First-principles data

compound & space group & case & theory & remark & surface energy γ [J/m²] \\
\hline
BaZnGaF7 & P21/c & (100) surface & r2SCAN meta-GGA & - & 0.5 \\
Th$_{2}$Ag$_{2}$Zn$_{15}$(01$\bar{1}$2) surface & R$\bar{3}$m & - & r2SCAN meta-GGA & - & 1.3 \\
Sc$_{5}$Pb$_{3}$(11$\bar{2}$2) surface & P6$_{3}$/mcm & - & r2SCAN+rVV10 & - & 1.2 \\
AuSi(110) surface & Cmcm & - & r2SCAN+rVV10 & - & 0.8 \\
Ca$_{23}$MgTi$_{4}$O$_{32}$(110) surface & Cmmm & - & r2SCAN meta-GGA & - & 0.7 \\
PbPtS(211) surface & P2$_{1}$3 & - & r2SCAN meta-GGA & may be polar & 0.7 \\
PdAl$_{3}$(001) surface & P2$_{1}$/m & - & r2SCAN meta-GGA & - & 1.1 \\
Sc$_{4}$ZrO(71$\bar{1}$) surface & C2/c & - & r2SCAN+rVV10 & - & 1.6 \\
Sc$_{3}$TiO$_{6}$(10$\bar{1}$0) surface & R$\bar{3}$ & - & r2SCAN+rVV10 & may be polar & 1.7 \\
Cs2PdC2 & P-3m1 & (11-20) surface & r2SCAN meta-GGA & - & 0.3 \\
ErNiSn & Pnma & (100) surface, no spin & r2SCAN meta-GGA & - & 1.4 \\
GdYAl$_{4}$(331) surface & F$\bar{4}$3m & - & r2SCAN meta-GGA & - & 1.4 \\
ReAlGe & I4mm & (001) surface & r2SCAN meta-GGA & may be polar & 2.1 \\
Rh$_{2}$O$_{3}$(102) surface & Pbcn & - & r2SCAN meta-GGA & - & 1.9 \\
LaPt$_{2}$Zn$_{4}$(210) surface & P4$_{2}$/mnm & - & r2SCAN meta-GGA & - & 1.2 \\
Sr2InGe3 & Pnma & (101) surface & r2SCAN meta-GGA & - & 0.7 \\
bonaccordite (Ni$_{2}$FeO$_{2}$(BO$_{3}$)) & - & (101) surface & r2SCAN+U & - & 1.3 \\
Ca2Rh3Si5 & Ibam & (011) surface & r2SCAN meta-GGA & - & 1.4 \\
BaPo & Fm-3m & (100) surface & r2SCAN meta-GGA & - & 0.3 \\
Sc$_{3}$As$_{2}$Se(103) surface & Immm & - & DFT (PBEsol) & - & 0.7 \\
Ba$_{3}$Pt$_{4}$Bi$_{4}$(110) surface & Immm & - & r2SCAN meta-GGA & - & 0.6 \\
HfZrSb & Pnma & (210) surface & r2SCAN meta-GGA & - & 1.4 \\
CaCu5-type ThNi$_{5}$(21$\bar{3}$0) surface & - & - & r2SCAN meta-GGA & - & 2.2 \\
Y$_{4}$Rh$_{7}$As$_{6}$(100) surface & Im$\bar{3}$m & - & r2SCAN meta-GGA & - & 1.6 \\